First-principles data

Within r2SCAN+rVV10, VTaNbC3 in C2/m, no. 12 (ordered C2/m structure with 56% unlike-atom pairs) (remark: doubtful: it includes the strain energy of another functional's geometry) is found to have an energy relative to the C2/m order with 67% unlike pairs of 0.645 meV/atom. Li3SbNi2O6 in C2/m (C2/m order with 56% unlike pairs) was studied in MACE-MPA-0 (machine-learned potential), where its energy relative to the C2/m order with 67% unlike pairs equals 33.72 meV/atom. Na2AgAl3O6 in C2/c, no. 15 was studied in r2SCANh (remark: doubtful: it includes the strain energy of another functional's geometry), where its energy relative to the C2/m order with 67% unlike pairs equals -7.229 meV/atom. Zr2SnPtS8 in C2/m, no. 12 was studied in revPBE (remark: doubtful: it includes the strain energy of another functional's geometry), where its energy relative to the C2/m order with 67% unlike pairs equals -0.095 meV/atom.